| compound | case | theory | remark | Hf 4f7/2 core-level binding energy (CLBE, from the surface's pre-adsorption vacuum level, aligned to one measured peak) [eV] |
|---|---|---|---|---|
| amorphous HfO2 with 6.7 F per nm² | surface Hf atom (bonded to 5 O and F, and to C of the adsorbate; 3.3 Å below the adsorbate-free surface's top heavy atom) beside intact adsorbed AlEt3, coverage 0.84 per nm² | HSE06 ΔSCF on r2SCAN+rVV10 geometries | its lab check passed, but had no case like this; one small patch, and a learned potential made the glass; the surface is metastable, as it has a lower form; its calibration, in a metal, may not carry over; less sure for a transition metal in a compound | 22.68 |